Computed values

Calculations on Mn2SiO4 [Pc] with DFT-r2SCAN yield an E_form of -2.38 eV atom⁻¹. Experimentally, Mn2SiO4 (Pnma) has a formation enthalpy of -1730.5 kJ/mol (298 K). With DFT-r2SCAN, we obtain for cubic nickel rhodite an E_form of -0.93 eV atom⁻¹. Calculations on Mn2SnO4 (manganese orthostannate) [Cmmm] with r²SCAN+U yield an E_form of -1.90 eV atom⁻¹. Calculations on K2TeBr2F4 [I4/mmm] with DFT-r2SCAN yield an E_form of -2.13 eV atom⁻¹. With r²SCAN+U, we obtain for Ag2MnPdF6 [P2_1/c] an E_form of -1.80 eV atom⁻¹. With DFT-r2SCAN, we obtain for Cs2PdAs2 [Cmcm] an E_form of -0.65 eV atom⁻¹. Calculations on AlSeI [Pca2_1] with HSE06+D3 yield an E_form of -0.86 eV atom⁻¹. With DFT-r2SCAN, we obtain for Zn2P2S6 (zinc phosphorus trisulfide) [R-3] an E_form of -0.52 eV atom⁻¹. With DFT-r2SCAN, we obtain for hexagonal pentaniobium trisilicide an E_form of -0.63 eV atom⁻¹. Experiment gives Nb5Si3 (I4/mcm) a formation enthalpy of -116 kcal/mol (298 K). With r²SCAN+rVV10, we obtain for CrWBr6 [P-31m] an E_form of -0.74 eV atom⁻¹. With DFT-r2SCAN, we obtain for Lu6NiPdSn [Immm] an E_form of -0.53 eV atom⁻¹. Calculations on VPd2 [Immm] (NSP calculation) with DFT-r2SCAN yield an E_form of -0.27 eV atom⁻¹. With DFT-r2SCAN, we obtain for NaScTi2O6 [P2_1/m] an E_form of -3.26 eV atom⁻¹. Calculations on C5H4O2S2 [P-1] with r²SCAN+D4 yield an E_form of -0.27 eV atom⁻¹. Calculations on Ni2FeCl7 [P-1] with r²SCAN+rVV10 yield an E_form of -1.11 eV atom⁻¹. Calculations on Y2RuIrGa2 [Pmc21] with DFT-PBE yield an E_form of -0.69 eV atom⁻¹. Calculations on LiCu3Si [Fm-3m] with DFT-r2SCAN yield an E_form of -0.14 eV atom⁻¹. Calculations on full-Heusler Ru2VGe with DFT-r2SCAN yield an E_form of -0.42 eV atom⁻¹. With r²SCAN+rVV10, we obtain for CaAl2Se4 [Cccm] an E_form of -1.39 eV atom⁻¹. With DFT-PBEsol, we obtain for Ti2V4H13 [Amm2] an E_form of -0.37 eV atom⁻¹. With DFT-r2SCAN, we obtain for stannite Cu2ZnGeTe4 an E_form of -0.23 eV atom⁻¹. Calculations on YCuSe2 [P3m1] with r²SCANh yield an E_form of -1.49 eV atom⁻¹. Calculations on Be2AlVN4 [Pc] with DFT-r2SCAN yield an E_form of -1.22 eV atom⁻¹. With DFT-r2SCAN, we obtain for LiCaAl4 [F-43m] an E_form of -0.19 eV atom⁻¹.